anisotropic Eliashberg theory in r²SCAN predicts that cubic Ga3Se4 (Fd-3m, No. 227) has an anisotropic Migdal–Eliashberg critical temperature Tc (r²SCAN, SOC-corrected where applicable) of 1.6 K.